First-principles data

c-HfO₂ (100) slab in vacuum (Fm-3m, 2 cation layers), adsorbate-free, no symmetry breaking allowed by r2SCAN+rVV10 (remark: not checked against measurements; keeps its phase only while its symmetry is held) => mean bond length in cation plane 1 from each surface, averaged over both sides 2.145 Å
vacuum-separated ZrO₂ (1̄01) slab containing 8 cation layers and constructed from the monoclinic structure (space group P21/c), p(1×2) cell, clean slab by r2SCAN+rVV10 (remark: not checked against measurements) => mean bond length in cation plane 1 from each surface, averaged over both sides 2.044 Å, mean bond length in cation plane 2 from each surface, averaged over both sides 2.140 Å, mean bond length in cation plane 3 from each surface, averaged over both sides 2.162 Å, mean bond length in cation plane 4 from each surface, averaged over both sides 2.141 Å
a free-standing (110) film of 4 cation layers cut from tetragonal (P42/nmc) Hf0.5Zr0.5O2, indexed on a 3.6 × 3.6 × 5.2 Å cell, Hf and Zr in alternate planes, bare, held to its symmetry by r2SCAN+rVV10 (remark: not checked against measurements; keeps its phase only while its symmetry is held) => mean bond length in cation plane 1 from each surface, averaged over both sides 2.078 Å, mean bond length in cation plane 2 from each surface, averaged over both sides 2.141 Å